Calculations on C on Te's site in ZnTe [F-43m] (charge -2, no free-carrier scattering, 1e20 defects/cm³) with PBEsol (partly with r2SCAN force constants) + T-matrix and Boltzmann transport (remark: the same calculation in r2SCAN missed its lab check on dopants that give free carriers; the defect's scattering is probably a little low) yield an average defect scattering rate of 0.5 THz phonons from the force-constant difference alone of 0.088 ns⁻¹, an average defect scattering rate of 1 THz phonons from the force-constant difference alone of 2.2 ns⁻¹, an average defect scattering rate of 1.5 THz phonons from the force-constant difference alone of 42 ns⁻¹ and an average defect scattering rate of 2 THz phonons from the force-constant difference alone of 77 ns⁻¹.
With harmonic transition-state theory on RPBE//rev-vdW-DF2, we obtain for ligand dissociation Ir(CH$_3$C(O)CHC(CH$_2$)O)(CO)$_2$* → Ir(CO)$_2$* + CH$_3$C(O)CHC(CH$_2$)O* on the (100) facet of Ir (remark: no saddle was found on the path) a log10(k$_f$/s⁻¹) at 200 °C of 8.8, a log10(k$_f$/s⁻¹) at 300 °C of 9.7, a log10(k$_f$/s⁻¹) at 400 °C of 10.4 and a log₁₀(k_−1/s⁻¹), reverse step, per site with θ = 1 for each reacting adsorbate, T = 300 °C of 8.3.
With HSE06 on r2SCAN geometries, we obtain for an In atom (bonded to 6 O; 2.83 Å from the defect) at interstitial H (charge -1; as a hydroxyl; nearest metals Zn at 2.4 Å, In at 2.5 Å, Zn at 2.7 Å, In at 2.8 Å and In at 3.0 Å) in amorphous indium gallium zinc oxide with an atomic ratio of In:Ga:Zn = 4:1:1 (remark: such values missed their lab check, which had only other elements; a learned potential made the glass; it may ionize in a larger cell; metals trap two of the electrons, and in HSE06 such forms are almost never as stable as charge +1) a C_Q (e²qQ/h) of ¹¹⁵In of 204 MHz.
Calculations on the gas-phase protolysis RhCp(CO)2 + CH3C(O)OH → Rh(CH3C(O)O)(CO)2 + CpH with PBE0-D3(BJ)//ωB97X-D3(BJ) (remark: the same calculation in ωB97M-V missed its lab check on transition metals' reaction enthalpies) yield an enthalpy change from reactants to products at 298 K of 65.0 kJ mol⁻¹.
With r2SCAN+rVV10, we obtain for Pt(MeCp)Me3 adsorbed on bare RuAl(110) (coverage 1.00 per nm², intact) (remark: partly dissociated, with a bond stretched by over 18%; at best metastable, as a reacted form is lower in r2SCAN+rVV10) a shortest bond from adsorbate Pt to surface Al of 2.73 Å and a shortest bond from adsorbate C to surface Al of 2.29 Å.
Calculations on a Zn atom (bonded to 4 O; 3.80 Å from the defect) at interstitial H (charge +1; as a hydroxyl; nearest metals Zn at 2.4 Å, Zn at 2.6 Å, Zn at 3.1 Å, Ga at 3.1 Å and Zn at 3.1 Å) in non-crystalline Ga-Zn oxide of metal composition Ga:Zn = 1:5 with r2SCAN (remark: not checked against measurements; a learned potential made the glass; without the cell's charged background, about 0.2 eV higher per unit of positive charge; with the core hole its sign may differ) yield an initial-state contribution to the Zn 1s binding energy shift from the average over Zn atoms in the defect-free film of -0.11 eV and a ΔE$_B$(Zn 1s, initial state) with respect to the same site in the defect-free cell of -0.02 eV.
Calculations on a superlattice of alternating (110) layers of perovskite SrTiO$_3$ and SrHfO$_3$ (3 and 1 cation planes in turn, stress-free, space group P21, pseudocubic axes a ≤ b, single domain at 0 K and fixed strain) with LDA (remark: the same calculation in r2SCAN+rVV10 missed its lab check; the cell is polar, so this may be a frozen ferroelectric's response; omits the quantum motion that keeps real SrTiO3 non-polar) yield a k value normal to the layers between fields of ±1 MV/cm of 75.3, a field-induced out-of-plane polarization at 1 MV/cm of 6.58 μC/cm2 and an energy storage density at 1 MV/cm perpendicular to the layers of 3.27 J/cm³.
Calculations on Ti at the Hf position neighboring a N interstitial in monoclinic HfO$_2$ (charge 0, spin 1/2, about C1 symmetry, nucleus: Ti with 7 O at 1.94 to 2.54 Å and 1 N at 2.04 Å, part of the defect, 2.04 Å from the atom with the most spin) with PBEsol on HSE06 geometries (remark: transition-metal guests' couplings missed their lab check; this charge is never the stable one; much of the isotropic part may be the PAW potential's error; the orbital term is left out, and may be large) yield an isotropic hyperfine parameter a for ⁴⁷Ti of 1.98 MHz.
With r2SCAN, we obtain for HfO$_2$ (polar orthorhombic Pca2₁) doped with La on 6.25% of the cation sublattice and charge-balanced by vacancies on 1.56% of O sites ((111) film at -2% biaxial strain, one quasi-random Hf30La2O63 cell, uniform polarization reversal with the polar and spacer layers swapping roles) (remark: not checked against measurements) an activation barrier for ferroelectric switching of 63.9 meV per formula unit, an energy of the switched state referenced to the as-built state, dopants staying on the same sites of 33.2 meV per formula unit and a P$_s$ = ΔP/2 along the c axis of 49.5 μC/cm2.
With HSE06 ΔSCF on r2SCAN+rVV10 geometries, we obtain for a surface O atom (bonded to Si, and to W of the adsorbate; 0.1 Å below the adsorbate-free surface's top heavy atom; one of 2 alike) beside the adsorbed product of the step O-H* + O-WF5* → (O)2WF4* + HF (earlier: WF6 binds at O-H and loses F as HF) on α-cristobalite SiO2(101) with 4.9 single silanols per nm² (coverage 0.61 per nm²) (remark: its lab check passed, but had no case like this; the product may have lower forms) an O 1s BE (vs. E$_{vac}$ of the adsorbate-free surface, one-point calibration to experiment) of 538.36 eV and an O 1s CLS relative to the substrate component of 0.41 eV.
Calculations on O interstitial near the m-HfO$_2$(001)/a-SiO$_2$ interface (5.2 Å into the amorphous SiO2 from interface 2, bonded to 1 O + 2 Si at charge +1, bonded to 2 Si at charge -2) with HISS (remark: one site in one model; the defect moves or rebonds away from this site; not converged with the cell's size; the same calculation in HSE06 missed its lab check) yield a U_eff (q = -1) of -1.10 eV.
Calculations on Re on Sc's site in ScAl [Pm-3m] with r2SCAN (remark: not checked against measurements) yield a heat of solution of rhenium (references: bulk Re and bulk Sc) of 1.77 eV.
Calculations on Zr–O bond cleavage in Zr(OH)$_3$-OZr(OH)$_3$ (a cluster model of ZrO$_2$) by OH⁻ in aqueous solution (no further explicit waters, etchant at 1 mol/L, hydrolysis) with r2SCAN-D4/SMD//B3LYP-D4 (remark: this method missed its lab check; the metal has fewer neighbors than in many solids, so may react far more easily than its film; the metal may hold too few waters; with so few waters the barrier may be far off; ωB97M-V's barriers on metals are below measured ones; forms with a further bridge, which can be much lower, were left out) yield an activation free energy at 25 °C (largest rise from the reactants or any earlier minimum) of 74.7 kJ mol⁻¹ and a base-10 logarithm of the per-bond Eyring rate in s⁻¹ at 25 °C and an etchant concentration of 1 mol L⁻¹ of -0.3.
Calculations on an In interstitial in Ta$_4$N$_5$ [I4/m] with r2SCAN (remark: not checked against measurements; it pushes an atom of Ta off its site) yield a dissolution energy of In, referenced to bulk In of 4.61 eV.
With r2SCAN on HSE06 geometries, we obtain for Sc at the Ga position neighboring a Ga monovacancy in wurtzite GaN (charge -1, spin 1, about Cs symmetry, nucleus: Ga with 4 N at 1.92 to 1.94 Å, 1.93 Å from the atom with the most spin, mean of 2 alike) an e²qQ/h for ⁶⁹Ga of 8.76 MHz and a spin density integrated over the atom's Voronoi cell of -0.004 electrons.
With r2SCAN, we obtain for an SnS-type monolayer of SiGeSeTe (Si and Se above, Ge and Te below) (relaxed from a polar start) (remark: not checked against measurements; another form is lower than the polar one) a unit-cell length along the armchair direction of 4.935 Å, an in-plane lattice constant along zigzag of 3.818 Å, a thickness d (outermost atomic plane to outermost atomic plane) of 2.58 Å, a polar displacement of the metal atoms along the armchair direction of 0.694 Å and a vacuum-to-vacuum electrostatic potential step (top minus bottom) of -0.470 V.